DFT results

According to r²SCAN, a trichromium silicide/cadmium sulfide (000-1) stack has an interfacial energy per unit area (γ_int) of 1.56 J m-2.